[PBEsol on HSE06 geometries] monoclinic zirconia, pair made of Cl at the O position and Ca at the Zr position, defect charge 0, S = 1/2, O position (3 × Zr, d_avg = 2.09 Å), ~C1 point symmetry (remark: this charge is never the stable one): combined contribution of all calcium atoms to the net spin magnetisation = 0.00 electrons, combined contribution of all chlorine atoms to the net spin magnetisation = 0.17 electrons, combined contribution of all oxygen atoms to the net spin magnetisation = 0.84 electrons, combined contribution of all zirconium atoms to the net spin magnetisation = -0.01 electrons
[r2SCAN on HSE06 geometries] GaN (gallium nitride), pair made of Zn at the Ga position and Ca at the Ga position, spin-1/2 center with charge -1, near-Cs symmetry: combined contribution of all calcium atoms to the net spin magnetisation = 0.04 electrons, combined contribution of all gallium atoms to the net spin magnetisation = -0.02 electrons, combined contribution of all nitrogen atoms to the net spin magnetisation = 0.96 electrons, combined contribution of all zinc atoms to the net spin magnetisation = 0.02 electrons